Simulation summary

crystal & symmetry & case & method & remark & formation energy [eV] \\
\hline
triclinic YAu3Ga2 & P-1, No. 2 & neutral Ga vacancy defect (Vac_{Ga}) (next to 5 Au), 24-atom cell, chemical potentials of the pure elements & SOGGA & doubtful: it includes the strain energy of another functional's geometry & 1.54 \\
monoclinic Mo2Se3Te & Pm, No. 6 & neutral Se vacancy defect (Vac_{Se}) (site 1 of 3), 24-atom cell, chemical potentials of the pure elements & r²SCAN & doubtful: it includes the strain energy of another functional's geometry & 3.12 \\
TaPtTe5 & P21/m & neutral Ta interstitial, 28-atom cell, from the pure elements & rVV10 & - & 2.07 \\
rhombohedral Y2Sc2GaN5 & R-3m, No. 166 & neutral native Sc interstitial (Sc_{i}), 30-atom cell, chemical potentials of the pure elements & r2SCAN+rVV10 & doubtful: the cell, or its vacuum, may be too small for this result & 1.56 \\